Computed values

pristine Ni(111), ordered monolayer of the carboxylic acid C11H5F17O2 (R-COOH → RCOO* + ½ H2, R = 1H,1H,2H,2H-perfluorodecyl), 3.21 molecules/nm², 1 per cell / r2SCAN+rVV10 on rev-vdW-DF2 geometries (remark: this kind of calculation missed its lab check; such changes were mostly too negative) / change in work function on coating 0.63 eV
rutile SnO2, clean (110) surface, ordered monolayer of the alcohol C10H5F17O (R-OH → RO* + H*, R = 1H,1H,2H,2H-perfluorodecyl, H* on a surface anion), 1.86 molecules/nm², 2 per cell / r2SCAN+rVV10 on rev-vdW-DF2 geometries (remark: this kind of calculation missed its lab check; sensitive to the slab's thickness; such changes were mostly too negative) / change in work function on coating (the step in the vacuum level, with no band bending) -1.00 eV
pristine Al(111), ordered monolayer of the phosphonic acid C2H7O3P (R-PO(OH)2 → RPO3H* + ½ H2, R = ethyl), 3.63 molecules/nm², 1 per cell / BEEF-vdW on rev-vdW-DF2 geometries (remark: this kind of calculation missed its lab check; such changes were mostly too negative; a thicker slab binds a little more weakly) / change in work function on coating -1.58 eV
pristine Pt(111), ordered monolayer of the phosphonic acid C6H6F9O3P (R-PO(OH)2 → RPO3H* + ½ H2, R = 1H,1H,2H,2H-perfluorohexyl), 3 molecules/nm², 1 per cell / optB88-vdW on rev-vdW-DF2 geometries (remark: this kind of calculation missed its lab check; such changes were mostly too negative; noisy by about 0.05 eV) / change in work function on coating -0.11 eV
pristine Ir(111), ordered monolayer of C6H6O (R-OH → RO* + ½ H2, R = phenyl), 5.24 molecules/nm², 2 per cell / r2SCAN+rVV10 on rev-vdW-DF2 geometries (remark: this kind of calculation missed its lab check; such changes were mostly too negative) / change in work function on coating -1.47 eV
pristine (110) face of RuAl, ordered monolayer of the sulfonic acid C6H6O3S (R-SO3H → RSO3* + ½ H2, R = phenyl), 3.99 molecules/nm², 2 per cell / optB88-vdW on rev-vdW-DF2 geometries (remark: this kind of calculation missed its lab check; r2SCAN+rVV10's magnetism here may be an artefact; such changes were mostly too negative; noisy by about 0.05 eV) / change in work function on coating -2.44 eV